DFT-r2SCAN predicts that tin segregated at the Cu(111)∥Mo(110) coincidence interface (preferred site, one solute per 1.11 nm², interface cell of 10:8 surface cells, relative rotation 5.3°, strain applied to Mo 0.3% and -1.7%) (remark: an idealized interface, with no sites tried inside the Mo) has a closest Sn-Cu separation at the solute atom of 2.58 Å, a closest Sn-Mo separation at the solute atom of 2.76 Å, a Bader charge on the Sn solute atom of 0.17 e and a Sn solute Voronoi volume of 13.7 Å^3.